Crystal	Case	Method	Remark	Shortest adsorbate–surface C–O distance (C of the adsorbate, O of the surface) [Å]	Ru height of the precursor above the pristine layer's top heavy atom [Å]	Total Bader charge of the adsorbed molecule [e]
methylated amorphous SiO2 (a model of SiOCH), with 2.8 Si-CH3 and 1.4 OH per nm²	tricarbonyl(1,3-cyclohexadiene)ruthenium adsorbed on a full inhibitor layer of butylphosphonic acid (bound by BuPO3H2 + OH* → PC4H10O3* + H2O; 0.7 per nm²), 1.45 nm² cell	r²SCAN+rVV10	one patch of a glass that a learned potential made; the slab may have a lower form	2.98	1.2	-0.01